First-principles data

Na3As-type Rb$_3$Sb(0001) surface (22.3 Å thick) was studied in PET-OMAD-S (machine-learned potential), where its surface energy equals 0.15 J/m2.